DFT results

Formula  Theory  Result
LaOBr on BiI3  HSE06 with r2SCAN's spin-orbit shift  computed band gap E_g of BiI3 2.16 eV; computed band gap E_g of LaOBr 5.54 eV
monolayer SnS stacked on monolayer PdSe2  HSE06 with r2SCAN's spin-orbit shift  computed band gap E_g of PdSe2 2.25 eV; computed band gap E_g of SnS 2.13 eV